Simulation summary

Calculations on OH adsorbed on Si(111), with one Cl on each top Si atom (coverage 0.87 per nm², intact) with HSE06-D3//r2SCAN+rVV10 (remark: not checked against measurements) yield a ΔE_ads (negative means binding) of -1.75 eV. Calculations on EtSH adsorbed on bare Ti(0001) (coverage 0.84 per nm², intact) with vdW-DF2 (remark: the same calculation in r2SCAN+rVV10 missed its lab check; at best metastable, as a reacted form is lower in r2SCAN+rVV10) yield a ΔE_ads (negative means binding) of -1.11 eV. With HSE06-D3//r2SCAN+rVV10, we obtain for tBuCOOH adsorbed on amorphous SiO2 with 2.1 OSiMe3 and 2.1 OH per nm² (adsorbed as the whole molecule, 0.69 per square nanometre) (remark: not checked against measurements; distant slab atoms move, so it may depend on the cell's size; one small patch, and a learned potential made the glass; the surface is metastable, as it has a lower form; at best metastable, as a reacted form is lower in r2SCAN+rVV10) a ΔE_ads (negative means binding) of -0.87 eV. Calculations on GaEt3 adsorbed on bare Co(0001) (adsorbed as the whole molecule, 1.19 per square nanometre) with rev-vdW-DF2 (remark: the same calculation in r2SCAN+rVV10 missed its lab check; at best metastable, as a reacted form is lower in r2SCAN+rVV10) yield a ΔE_ads (negative means binding) of -1.32 eV. With rev-vdW-DF2//r2SCAN+rVV10, we obtain for H2O adsorbed on bare rutile TiO2(110) (coverage 0.87 per nm², intact) (remark: depends on the slab's thickness) a ΔE_ads (negative means binding) of -0.97 eV. With RPBE//rev-vdW-DF2, we obtain for Si₃H₈/MoSi₂(101̄1) (hexagonal phase, Si termination) (remark: the same calculation in rev-vdW-DF2 missed its lab check) a binding energy to the surface (negative if bound) of 0.26 eV and a formation energy (reference species: SiH₄(g), H₂(g)) of 0.46 eV. Calculations on Ta(NMe2)5 adsorbed on fluorinated monoclinic ZrO2(-111), with 18.0 F per nm² (coverage 0.75 per nm², intact) with rev-vdW-DF2//r2SCAN+rVV10 (remark: not checked against measurements; the surface is metastable, as it has a lower form; a bond of the surface opens) yield a ΔE_ads (negative means binding) of -1.58 eV. With RPBE//rev-vdW-DF2, we obtain for MoH2(EtCp)2 adsorbed on Mo(110) (remark: the same calculation in rev-vdW-DF2 missed its lab check) a binding energy to the surface (negative if bound) of -2.17 eV and a formation energy referenced to solid Mo and gas-phase CH₄ and H₂ of 13.96 eV.